Calculated properties

Sc6CoIn2 (P-62m, No. 189) was studied in r2SCAN, where its average QTAIM charge of Sc equals 1.27 e, its average QTAIM charge of Co equals -3.15 e and its average QTAIM charge of In equals -2.23 e.
Within r2SCAN, La4CoAu2 (C2/m, No. 12) is found to have an average QTAIM charge of La of 1.18 e, an average QTAIM charge of Co of -1.57 e and an average QTAIM charge of Au of -1.57 e.
Within r2SCAN, Ni2RuCu (P4/mmm, No. 123) is found to have an average QTAIM charge of Ni of 0.00 e, an average QTAIM charge of Ru of -0.01 e and an average QTAIM charge of Cu of 0.01 e.
Within r2SCAN+rVV10, Cs2Rb5O2Br3 (I4/mmm, No. 139) is found to have an average QTAIM charge of Cs of 0.79 e, an average QTAIM charge of Rb of 0.79 e, an average QTAIM charge of O of -1.50 e and an average QTAIM charge of Br of -0.84 e.
SnBiAs2 (R3m, No. 160) was studied in r2SCAN+rVV10, where its average QTAIM charge of Sn equals 0.65 e, its average QTAIM charge of Bi equals 0.55 e and its average QTAIM charge of As equals -0.60 e.
Within r2SCAN, Cu3NiSe4 (I-42m, No. 121) is found to have an average QTAIM charge of Cu of 0.49 e, an average QTAIM charge of Ni of 0.53 e and an average QTAIM charge of Se of -0.50 e.
CaSc2Au3 (P4/mmm) was studied in r2SCAN, where its average QTAIM charge of Ca equals 1.38 e, its average QTAIM charge of Sc equals 1.66 e and its average QTAIM charge of Au equals -1.57 e.
Within r2SCAN+U, Na4Cu(P3O9)2·4H2O (P-1) is found to have an average QTAIM charge of Na of 0.91 e, an average QTAIM charge of Cu of 1.38 e, an average QTAIM charge of H of 0.63 e, an average QTAIM charge of P of 3.85 e and an average QTAIM charge of O of -1.51 e.
Within r2SCAN, V2Cr4Ga3C3 (C2/c, No. 15) is found to have an average QTAIM charge of V of 1.26 e, an average QTAIM charge of Cr of 0.93 e, an average QTAIM charge of Ga of -0.46 e and an average QTAIM charge of C of -1.62 e.
Within r2SCAN, Rh4Pd2Sn2B (I4/mmm, No. 139) is found to have an average QTAIM charge of Rh of -0.35 e, an average QTAIM charge of Pd of -0.30 e, an average QTAIM charge of Sn of 0.86 e and an average QTAIM charge of B of 0.27 e.
ZrTiCo2Sb2 (Pm) was studied in r2SCAN, where its average QTAIM charge of Zr equals 1.51 e, its average QTAIM charge of Ti equals 1.38 e, its average QTAIM charge of Co equals -0.92 e and its average QTAIM charge of Sb equals -0.52 e.
Li2MgHfS4 (I-4m2, No. 119) was studied in r2SCAN, where its average QTAIM charge of Li equals 0.90 e, its average QTAIM charge of Mg equals 1.71 e, its average QTAIM charge of Hf equals 2.30 e and its average QTAIM charge of S equals -1.45 e.